Formula	Symmetry	Theory	Result
Sc4Mn5RuSn2	C2/m	PET-OMat-S (machine-learned potential)	Hill-averaged shear modulus G_H 34.22 GPa; E_VRH 83.37 GPa; highest Γ-point phonon frequency of the simulation cell 235.6 cm^-1; mixing energy relative to Sc2Ru3Sn and Sc2Mn3Sn in the P-3m1 structure -11.61 meV atom⁻¹; ν_H 0.218; longitudinal sound velocity v_l (polycrystalline) 3.825 km s⁻¹
NaAlS2 (sodium aluminum sulfide)	P-3m1	r2SCAN meta-GGA	ρ 2.654 g cm⁻³; ⟨d_NN⟩ 2.535 Å; lattice parameter a 3.537 Å; c-axis lattice parameter 6.589 Å; average Al-site bond length (6 nearest neighbors) 2.435 Å